Simulation summary

| crystal | space group | case | theory | remark | result |
|---|---|---|---|---|---|
| Mo₅Mn | Cmmm | - | HSE06 hybrid DFT | not the ground state | density of states within about 0.2 eV of the Fermi level 0.557 states/eV per atom; spin polarisation near the Fermi level 36.75 %; shear modulus (Hill average) 97.63 GPa; Young's modulus (Hill average) 256.6 GPa; largest spin moment on one atom 3.975 μB; Poisson's ratio (Hill average) 0.314 |
| PtRe₃S₄Te₄ | R3m | - | DFT (PBEsol) | - | formation energy -0.4 eV per atom |
| AlGaIr₄Ni₂ | P4/mmm | - | DFT-LDA | doubtful | volume 13 Å³ per atom |
| PdCo₄Fe₂ | R3m | - | EAM (force field) | - | lowest optical phonon at the zone centre (negative if imaginary) 48.19 cm⁻¹ |
| Sr₅N₂Se₂ | C2/m | external pressure of 2 GPa | HSE06 hybrid DFT | - | volume 25 Å³ per atom |
| Sn5Si4C | Imm2 | - | HSE06 hybrid DFT | - | density of states within about 0.2 eV of the Fermi level 0.124 states/eV per atom |
| NiMn₃S₆ | R-3 | - | DFT (PBEsol) | - | volume 15 Å³ per atom |
| ZrPdAuPb | F-43m | - | WC | - | density of states within about 0.2 eV of the Fermi level 0.428 states/eV per atom; mean Fermi velocity 6.617 10⁵ m/s |
| TaNbMo12 | R-3 | - | r2SCAN meta-GGA | - | volume 16 Å³ per atom |
| Fe3CoSi4 | R3 | +3.6% biaxial strain in the (0001) plane, other dimensions held | DFT (PBEsol) | - | density of states within about 0.2 eV of the Fermi level 0.696 states/eV per atom; spin polarisation near the Fermi level -35.00 %; largest spin moment on one atom 0.948 μB; energy relative to the unstrained cell 40.30 meV/atom; mean in-plane stress, positive in tension 15.61 GPa |
| Os₆BSi₂ | P-62m | - | PET-OMat-S (machine-learned potential) | - | volume 13 Å³ per atom |
| ordered Cd₀.₅Zn₀.₅S | P3m1 | +2% equibiaxial strain in (0001), other strain components zero | DFT (PBEsol) | - | mean distance to the nearest neighbour 2.410 Å; shortest distance from S to its first shell of neighbours 2.336 Å; longest distance from S to its first shell of neighbours 2.543 Å |